DFT results

1. GeIrO$_4$ in I4$_1$md: DFT (r2SCAN) maximum local moment m$_{max}$ 0.35 Bohr magnetons, saturation magnetization 0.00 T, energy advantage of parallel spin alignment over the best alternative arrangement -4 meV per magnetic atom
2. W2CoB2 in P4/mbm, (211) surface, no spin: DFT (r2SCAN) surface formation energy 3.18 J m-2
3. La2ZnRhSe6 in P1: r²SCAN+rVV10 formation enthalpy -1.45 eV/atom
4. CsTi$_3$Bi$_3$ in Immm, (001) facet: DFT (r2SCAN) workfunction 2.03 eV
5. SiAs2Se5 in P21/c: r²SCAN+rVV10 formation enthalpy -0.27 eV/atom
6. ZrNbAl in I41md: DFT (r2SCAN) V/N 18.7 Å³/atom
7. LaSbO4 in P21/c: a learned potential, on a structure that the potential relaxed and DFT didn't volume of the MLFF-optimized structure without DFT optimization 13.47 Å³/atom, E$_f$ (MLIP energy and geometry, not DFT-relaxed) -2.678 eV/atom, ML-potential decomposition energy (negative if stable, structure relaxed by the potential and not by DFT) -43 meV per atom
8. KNaTiF$_6$ in P2$_1$2$_1$2$_1$: DFT (r2SCAN) calculated VBM–CBM gap 5.56 eV
9. ReMn$_3$Al$_2$Ge$_2$ in P$\bar{4}$m2: DFT (r2SCAN) maximum local moment m$_{max}$ 3.39 Bohr magnetons, saturation magnetization 0.17 T, magnitude of the spin polarisation of the Fermi-level density of states 6 %, energy advantage of parallel spin alignment over the best alternative arrangement -38 meV per magnetic atom
10. Ga3VO7 in C2: DFT (r2SCAN) V/N 10.7 Å³/atom
11. MgSb$_5$ in P3m1: r²SCAN+rVV10 net magnetic moment μ 0.00 μ_B/atom
12. BaPbAc$_2$Ni$_2$Ru$_2$O$_{12}$ in R$\bar{3}$, transition: either: HSE06 fit to orders Weiss temperature θ from exchange constants fitted to HSE06 spin-configuration energies 157 K
13. Cu$_5$Se$_3$ in P4$_2$/mnm: HSE06+D3 ρ$_{calc}$ 7.12 g/cm^3
14. Hf$_2$TaC in P2$_1$/m: DFT (r2SCAN) V/N 16.5 Å³/atom
15. L21 Co$_2$FeIn, (110) facet: DFT (r2SCAN) workfunction 4.58 eV
16. NbV$_2$C in Cmcm: anisotropic Eliashberg theory in r²SCAN r2SCAN superconducting critical temperature from the anisotropic Eliashberg equations 0.0 K
17. PdIn$_2$Se$_4$ in P2$_1$/c: r²SCAN+rVV10 V/N 24.6 Å³/atom
18. AgMg$_2$InS$_4$ in Cm: DFT (r2SCAN) formation enthalpy -1.09 eV/atom
19. KBe$_4$P$_3$ in P4/mmm, (103) facet: DFT (r2SCAN) surface formation energy 0.51 J m-2
20. YSiB in P$\bar{6}$m2: DFT (r2SCAN) V/N 15.1 Å³/atom
21. Ga$_2$RuO$_6$ in Pmc2$_1$: DFT (r2SCAN) maximum local moment m$_{max}$ 0.81 Bohr magnetons, saturation magnetization 0.00 T, energy advantage of parallel spin alignment over the best alternative arrangement -14 meV per magnetic atom
22. YRh(BO$_3$)$_2$ in P$\bar{3}$: DFT (r2SCAN) V/N 11.7 Å³/atom
23. K$_3$MnCrO$_8$ in R3m: r²SCAN+rVV10 net magnetic moment μ 0.00 μ_B/atom
24. GdCoGe in P4/nmm: DFT (r2SCAN) net magnetic moment μ 0.00 μ_B/atom